- SiH3CH3 adsorbed on Si-terminated TaSi2(10-12) precovered with 7.9 Br per nm², 1.53 nm² cell: RPBE//rev-vdW-DF2 (remark: the layer has a lower arrangement that the search missed; may include a further rebuilding of the surface; a rough estimate, and no saddle; the path's top lies elsewhere) energy required to push the molecule through the adsorbed layer, relative to the gas 2.25 eV
- gas-phase dissociative electron attachment e⁻ + ZnMe(tBu) → ZnMe⁻ + tBu: CCSD(T)//ωB97X-D3(BJ) (remark: not checked against measurements) 0 K thermochemical threshold energy 1.94 eV
- the reaction SiH3N(CH3)2* → SiH2N(CH3)2* + H* on Si-terminated C54-TiSi2(111) precovered with 4.4 CH3CH(CH3)O per nm², 1.36 nm² cell: optB88-vdW//rev-vdW-DF2 (remark: the same calculation in rev-vdW-DF2 missed its lab check on clean surfaces' barriers; the layer has a lower arrangement that the search missed; the surface itself rearranges; counts from the reactant's rearranged layer; the top may be too high, as its layer is in a higher form than the reactant's; the search may have missed a lower arrangement of the layer; it binds differently on the clean surface) change in apparent activation energy relative to the clean surface, both measured from the gas phase 2.20 eV
- monoclinic HfO$_{2}$ (P2$_{1}$/c), complex of a Ti-for-Hf substitution and a Zr-for-Hf substitution, defect charge of 0: DFT-r2SCAN (remark: such values missed their lab check, which had only other elements) Hf 4f initial-state CLS (binding-energy scale, perfect-crystal reference) of one atom at a distance of 2.7 Å from the defect centre 0.03 eV, Hf 4f initial-state CLS (binding-energy scale, perfect-crystal reference) of one atom at a distance of 3.9 Å from the defect centre -0.07 eV, Hf 4f initial-state CLS (binding-energy scale, perfect-crystal reference) of one atom at a distance of 4.1 Å from the defect centre 0.11 eV
- CH$_{3}$CHNCH$_{3}$ adsorbed on Al/Cu-terminated η2-CuAl (001) (b < c < a axis convention): rev-vdW-DF2 (remark: this method missed its lab check) binding energy to the surface (negative if bound) -1.81 eV, formation energy E$_{f}$ with respect to gaseous CH$_{4}$, NH$_{3}$ and H$_{2}$ 1.65 eV
- gaseous NFCl2, name: dichlorofluoroamine: G0W0@ωB97X-D3(BJ)//ωB97X-D3(BJ) (remark: not checked against measurements) negative of the energy of occupied level 10 relative to vacuum, counted from the highest, degenerate levels grouped 23.4 eV, negative of the energy of occupied level 11 relative to vacuum, counted from the highest, degenerate levels grouped 26.9 eV, negative of the energy of occupied level 12 relative to vacuum, counted from the highest, degenerate levels grouped 30.2 eV, negative of the energy of occupied level 13 relative to vacuum, counted from the highest, degenerate levels grouped 39.2 eV
- gaseous TiCl3(NC4H8), name: trichloro(pyrrolidino)titanium: G0W0@ωB97X-D3(BJ)//ωB97X-D3(BJ) (remark: not checked against measurements) negative of the energy of occupied level 19 relative to vacuum, counted from the highest, degenerate levels grouped 24.2 eV, negative of the energy of occupied level 20 relative to vacuum, counted from the highest, degenerate levels grouped 24.5 eV, negative of the energy of occupied level 21 relative to vacuum, counted from the highest, degenerate levels grouped 28.6 eV
- clean NiSi(010) slab (Miller indices referred to the Pnma cell with b shortest), surface Si atom (bonded to 4 Ni and Si, and to Ru of the adsorbate; 0.2 Å above the adsorbate-free surface's top heavy atom; one of 2 alike) beside intact adsorbed Ru(EtCp)2, coverage = 0.44/nm2: RPBE ΔSCF on r2SCAN+rVV10 geometries (remark: its lab check passed, but had no case like this; the thin slab distorts; the surface is metastable, as it has a lower form; partly dissociated, with a bond stretched by over 18%) Si 2p3/2 BE (vs. E$_{F}$, one-point calibration to experiment) 99.20 eV, Si 2p3/2 relative binding energy (substrate line set to zero) -0.47 eV
- c-In$_{2}$O$_{3}$, Zn-for-In substitution, In sublattice position coordinated by 6 O atoms, mean separation 2.19 Å, total spin magnetization 2 μB (charge state +1), 1 μB (charge state 0): DFT-r2SCAN (remark: the same atoms are lower as another defect) mass-weighted lattice relaxation ΔQ between the +1 and 0 charge states 1.02 amu^½ Å, maximum atomic displacement between charge states +1 and 0 0.07 Å
- AsGa (F$\bar{4}$3m), Cu_i at the As core of the perfect 60° dislocation, Burgers vector 1/2⟨110⟩, line along ⟨110⟩, glide plane (111), core structure: glide set, with a 5/7 ring and a single period, one defect per 16.0 Å of line: DFT-r2SCAN d$_{NN}$(Cu), bulk, q = +1 2.50 Å, Lowdin charge of Cu, bulk defect in charge state +1 0.84 e
- GaP, Ir-for-Ga substitution, total magnetization (μB): 0 for q = +2, 1 for q = +1: DD-r2SCAN + one-dimensional multiphonon theory with HSE06 coupling (remark: such values missed their lab check badly, and real capture can be far faster) direct multiphonon hole capture cross-section at 300 K, charge state +1 9.9e-16 cm²
- clean (100)-oriented MgO surface, surface O atom (bonded to Mg, and to C of the adsorbate; 2.2 Å above the adsorbate-free surface's top heavy atom) beside reacted hexafluorobutadiene (split into C4F5 (on Mg and O) and F (on Mg)), coverage = 0.71/nm2: r2SCAN+rVV10 (remark: other products may be lower) r(O-Mg) 2.04 Å, length of the O-C bond to the adsorbed species 1.23 Å
- an α-In2Se3-type monolayer of Al2O3, in a form that is polar, but stacked as AbBaC, on the polar form's lattice: DFT-r2SCAN (remark: not checked against measurements) total energy referenced to the polar state 6.60 meV per 5-atom cell
- amorphous-phase GeS$_{2}$, reaction S-S + CH3OH → S-OCH3 + H-S of one molecule with one S-S bond, at one 2.06 Å bond picked as typical, with the attacked S bonded to 1 S and 1 Ge, and the leaving S to 2 S at an angle of 107° to the bond: r2SCAN+rVV10 (remark: this method missed its lab check on reaction energies; a learned potential made the glass) ΔE$_{rxn}$ (vs. free molecule + empty glass, negative = favourable) 0.66 eV
- gaseous GeF(OH)2, name: fluorodihydroxogermanium: binary-encounter-Bethe (BEB) theory on G0W0 levels//ωB97X-D3(BJ) (remark: not checked against measurements) electron-impact total ionization cross section (TICS) at 70 eV 7.89 Å², electron-impact total ionization cross section (TICS) at 100 eV 8.07 Å², electron-impact total ionization cross section (TICS) at 200 eV 6.91 Å², electron-impact total ionization cross section (TICS) at 500 eV 4.32 Å², electron-impact total ionization cross section (TICS) at 1000 eV 2.68 Å²
- H$_{2}$PO$_{4}$⁻-mediated Si–N bond breaking in the Si(NH$_{2}$)$_{2}$(OH)-NH$_{2}$ cluster model of silicon nitride in water, 1 M etchant, 3 more waters treated explicitly, associative channel: PBE0-D3(BJ)/SMD//B3LYP-D4 (remark: this method missed its lab check; ωB97M-V's Si-N barriers are far below those from measured etch rates) ΔG‡ at 25 °C (maximum rise in G from the reactants or any prior minimum) 25.4 kJ mol⁻¹, log10(k$_{Eyring}$/s⁻¹) per bond at 25 °C with 1 mol/L etchant 8.4
- a shorted capacitor of polar (Pca21) ZrO2 (001) between Ti-ended TiN(111) electrodes, 8 cation planes thick, rock-salt TiN strained to fit the film, abrupt single-domain model, polarization counted from cubic fluorite, polarized from bottom to top, with one O moved from the film's outermost layer into the electrode at the bottom interface, one per 80 Å², neutral cell: spin-polarized r2SCAN+rVV10 on geometries relaxed without spin (remark: the same calculation in r2SCAN+rVV10 missed its lab check; an electrode reconstructed; the defect may be spread over several sites) total-energy change for uptake of that oxygen atom by the electrode 0.60 eV
- a single Mo adatom on monolayer 1T-PtSe2: DFT-PBEsol (remark: the same calculation in r2SCAN+rVV10 missed its lab check on metal adatoms; the adatom is metastable, as it's lower once it enters or rearranges the surface) adsorption energy referenced to the isolated gas-phase atom (negative if bound) -3.567 eV
- gaseous Pt(PF3)3, name: tris(trifluorophosphine)platinum: binary-encounter-Bethe (BEB) theory on G0W0 levels//ωB97X-D3(BJ) (remark: not checked against measurements) electron-impact total ionization cross section (TICS) at 70 eV 23.0 Å², electron-impact total ionization cross section (TICS) at 100 eV 24.0 Å², electron-impact total ionization cross section (TICS) at 200 eV 21.3 Å², electron-impact total ionization cross section (TICS) at 500 eV 13.7 Å², electron-impact total ionization cross section (TICS) at 1000 eV 8.64 Å²
- initially adsorbate-free p(2×2) asymmetric-dimer Si(100) slab with F added at an areal density of 13.5 nm⁻², one impact of a neutral 50 eV Ar atom, incident at 55° from the normal, on a line that passes 1.98 Å from F 1.0 Å above the top and 0.81 Å from F 0.9 Å above the top, slab at 0 K: r2SCAN molecular dynamics (remark: not checked against measurements; the slab is thin for this impact; one trajectory, not a mean) number of ruptured slab bonds left unhealed between the remaining atoms after relaxation 5, number of new bonds in the slab between the atoms that remain, after relaxing 4
- α-cristobalite SiO$_{2}$(101) with a surface NH$_{2}$ density of 4.9 nm⁻², etch step (*O)SiF3 + HF(g) + H2O(g) → *OH + H2O(g) + SiF4(g) (HF breaking the last Si-O back bond, with H2O as the proton's relay; once the site has reacted with 2 HF), 1.63 nm² supercell: HSE06-D3(BJ)//r2SCAN+rVV10 (remark: r2SCAN+rVV10 missed its lab check on barriers; a higher saddle may lie on the way; a lower path may exist; a proton is already shared or passed in the adsorbed state; the saddle covers only a later part of the step; the surface is metastable, as it has a lower form) barrier height ΔE‡ above the adsorbed pre-reaction complex 0.94 eV
- 2×1 reconstructed Si$_{0.5}$Ge$_{0.5}$(100) surface, each dimer atom bearing one H, with Cl substituted for H at a density of 0.8 per square nanometre, recoil ejection of SiCl from the surface, 1.22 nm² cell, 0 K, initial velocity along the outward normal given to the whole SiCl unit, which is anchored by 3 Si-Ge bonds and whose Si sits 1.94 Å below the top atom: DFT-r2SCAN (remark: not checked against measurements) single-point removal energy of neutral SiCl with no geometry optimization 5.85 eV
- InP (F$\bar{4}$3m), ordered alloy formed by replacing 1 out of every 8 In atoms with Y, In$_{7}$YP$_{8}$ (F$\bar{4}$3m), uncharged cell, stretched in the [111] direction with all other strains free to relax: DFT-r2SCAN energy relative to the unstrained structure at 1% tensile strain 0.7 meV atom⁻¹, energy relative to the unstrained structure at 2.5% tensile strain 4.6 meV atom⁻¹, energy relative to the unstrained structure at 5% tensile strain 18.3 meV atom⁻¹, energy relative to the unstrained structure at 7.5% tensile strain 40.7 meV atom⁻¹, energy relative to the unstrained structure at 10% tensile strain 70.9 meV atom⁻¹, energy relative to the unstrained structure at 12.5% tensile strain 107.5 meV atom⁻¹
- (0001) surface of GaN with three quarters of the topmost gallium atoms capped by OH and the remainder by H$_{2}$O, etch step *Ga + *OH + HCl(g) + H2O(g) → *Ga-Cl + H2O(g) + H2O(g) (HCl turning OH into H2O, with H2O as the proton's relay), surface unit cell of 1.05 nm²: transition-state theory on RPBE//r2SCAN+rVV10 (remark: not checked against measurements; a barrierless path may exist; the polar slab has an unscreened field; the products lie above the transition state; the saddle may be that of another motion; the surface is metastable, as it has a lower form) log10 of the rate constant (s⁻¹) from an intermediate at 25 °C 3.3, log10 of the rate constant (s⁻¹) from an intermediate at 250 °C 7.6, log10 of the rate constant (s⁻¹) from an intermediate at 600 °C 9.9
- solid BiGa(tBu)3(Et)3, molecular crystal, space group P21/c, Z = 4 in the primitive cell: rev-vdW-DF2 (remark: this method missed its lab check on differences between like compounds; this functional's sublimation energies depend on the pseudopotentials) energy of sublimation in the static-lattice approximation 123.4 kJ mol⁻¹, subl. enthalpy (298 K, ΔE$_{static}$ − 2RT approximation) 118.4 kJ mol⁻¹, static sublimation energy without molecular relaxation 125.7 kJ mol⁻¹, molecular relaxation energy (gas-phase minimum minus isolated molecule at its crystal geometry) -2.3 kJ mol⁻¹
- Cu(100) surface carrying 15.8 adsorbed sulfur atoms per nm², with no termination before adsorption, reaction H2S(g) → S(surface) + H2(g), surface unit cell of 1.01 nm²: RPBE//r2SCAN+rVV10 (remark: r2SCAN+rVV10 missed its lab check; a rebuilt layer, which a real surface needn't reach) avg. reaction energy, zero to current coverage -0.30 eV
- 4H-CSi (P6$_{3}$mc), complex of a Mg-for-Si substitution and a Mg-for-Si substitution, 4H polytype, charge +1, spin 5/2, on the hexagonal site of Si and the quasi-cubic site of Si, about Cs symmetry, nucleus: Si with 4 C at 1.84 to 1.88 Å, 3.89 Å from the atom with the most spin, mean of 2 alike: DFT-HSE06 ∫(ρ↑ − ρ↓) dV over the atom's Voronoi cell 0.008 electrons, s-projected spin magnetization within the atom's PAW sphere -0.006 electrons, site-projected net spin of p character (PAW sphere) -0.008 electrons, d contribution to the site's PAW-sphere spin magnetisation 0.018 electrons
- Mo (Im$\bar{3}$m), pair formed by an off-center F_Mo substitutional defect and an interstitial C atom, 108-site supercell, C–F distance 2.32 Å, no shared host neighbors, C coordinated by 5 Mo and F by 3 Mo: DFT-r2SCAN offset Δr(F) from the lattice site 1.28 Å
- SnSSe (Se-Sn-S from the bottom) on ZrSe$_{2}$ bilayer midway between AbC AbC and AbC BcA stacking, registry given bottom first, anions in caps, strained to a shared lattice constant a: r2SCAN+rVV10 (remark: not checked against measurements) interlayer sliding energy measured from the AbC AbC registry 21.50 meV per unit cell, interlayer distance between facing atomic planes 3.254 Å, dipole potential step (upper vacuum relative to lower vacuum) -287.3 mV
- t-Hf$_{0.5}$Zr$_{0.5}$O$_{2}$:K (P42/nmc) with 6.25% K on the cation sublattice and 4.69% charge-compensating V_O on the O sublattice, fully relaxed Hf$_{15}$Zr$_{15}$K$_{2}$O$_{61}$ supercell, one special quasi-random structure: HSE06 on r2SCAN+rVV10 geometries (remark: not checked against measurements; the tetragonal cell is distorted, and is tetragonal only on average) theoretical energy band gap (counting any defect levels) 5.69 eV
- stibnite S$_{3}$Sb$_{2}$ (Pnma), Cr-for-Sb substitution, Wyckoff 4c, CN = 5 (S), d$_{avg}$ = 2.70 Å: DFT-HSE06 (remark: less sure for a partly filled d or f shell; a charge may not be stable; this method missed its lab check) (2−/3−) thermodynamic transition level above the valence band edge 1.83 eV, (2−/3−) thermodynamic transition level below the conduction band edge 0.01 eV
- wurtzite AlN with Be on 12.5% of the cation sites and Hf on 12.5% of the cation sites, stress-free, one quasi-random Al36Be6Hf6N48 cell, uniform polarization reversal through the layered hexagonal structure: DFT-PBEsol (remark: the same calculation in r2SCAN+rVV10 missed its lab check; real films switch at far lower fields) intrinsic E$_{c}$ from the steepest slope of the path (forward) 16.6 MV/cm, intrinsic coercive field from max. dE/dP along the path, backward switching 16.8 MV/cm